First-principles data

SevenNet-0 (machine-learned potential) gives IrO₄Pt [P-42₁m] a lowest optical phonon at the zone centre (negative if imaginary) of 100.1 cm⁻¹.
SevenNet-l3i5 (machine-learned potential) gives the (11-20) surface of AsP [R3m] (9.1 Å film) a surface energy of 0.53 J/m².